Computed values

[r2SCAN+rVV10] low quartz SiO₂(0001) with 9.7 F per square nanometre, etch step (*O)SiF3 + F(g) → *O• + SiF4(g) (F• breaking the last Si-O back bond, from the Si side; once the site has reacted with 1 HF), 1.44 nm² slab cell (remark: this method missed its lab check on barriers; semilocal DFT tends to lower or remove radicals' barriers): reaction barrier with respect to the adsorbed reactant = 0.19 eV, relative energy of the transition state, with the separated reactants as zero = 0.06 eV, reverse activation energy from the adsorbed products = 1.17 eV, largest cumulative energy rise from any state to a later one on the reaction and desorption pathway = 0.49 eV
[ωB97M-V//r2SCAN+rVV10] Ge(100)-(2×1) with H-Ge-Ge-H surface dimers, reaction Ge-H* + SiH2Cl2 → Ge-Cl* + SiH3Cl (ligand's swap with surface hydrogen), in-plane supercell area 1.28 nm² (remark: not checked against measurements): activation energy with respect to the adsorbed reactant = 1.51 eV, ΔE‡ measured from the infinitely separated reactants = 1.15 eV, reverse activation energy from the adsorbed products = 1.30 eV, max(E_j − E_i) over all states i and later states j of the reaction path, including the desorbed state = 1.51 eV